| formula | space group | case | method | remark | result |
|---|---|---|---|---|---|
| IrSi | Pnma | substitutional hafnium impurity at the iridium site (HfIr) | optB86b-vdW on r2SCAN geometries | not checked against measurements | solution energy of Hf relative to bulk Hf and bulk Ir 0.20 eV |
| MoC | P6̄m2 | substitutional iron impurity at the molybdenum site (FeMo) | PBEsol on r2SCAN geometries | not checked against measurements | solution energy of Fe relative to bulk Fe and bulk Mo 1.62 eV |
| amorphous La2Si2O7 | - | one He atom, at one cell's lowest site, centred 2.43 Å from the nearest atom of the undisturbed glass, closest contact He to O 2.54 Å | r2SCAN on r2SCAN+rVV10 geometries | not checked against measurements; a learned potential made the glass | E(host + dissolved gas) − E(host) − E(free gas) 0.17 eV |
| a-ZrSiO₄ | - | one H2 molecule, lowest-energy solute site in one amorphous cell, centred 2.79 Å from the nearest atom of the solute-free host, minimum solute–host separation r(H–O) = 2.47 Å | rev-vdW-DF2 on r2SCAN+rVV10 geometries | not checked against measurements; a learned potential made the glass | E(host + dissolved gas) − E(host) − E(free gas) -0.13 eV |
| Au | Fm3̄m | substitutional chromium impurity (CrAu) | optB86b-vdW on r2SCAN geometries | not checked against measurements | heat of solution of Cr from bulk chromium 0.19 eV |
| single interstitial Ti atom in a-HfO₂ | - | net charge 0, mean of per-cell minimum-energy sites | HSE06 on r2SCAN geometries | not checked against measurements; a learned potential made the glass; an electronic state is unsure; the glass settled further in some cells; this method may prefer other sites | solution energy relative to an isolated Ti atom -3.52 eV |
| densified glassy SiO₂ with a single Ni interstitial | - | total charge +2, EF halfway between the band edges, sample mean over cells with the metal at each cell's lowest-energy site | DD-PBE0 on r2SCAN geometries | not checked against measurements; the glass is a bond-switching model | solution energy relative to an isolated Ni atom -1.69 eV |
| NiSi | Pnma | C bound to the Ni vacancy, 4 Si and 1 Ni around C, counting the energy to form the vacancy, diamond as the C source, removed Ni placed in a pure Ni reservoir | PBEsol on rescaled r2SCAN geometries | not checked against measurements | solution energy without ZPE correction 3.53 eV |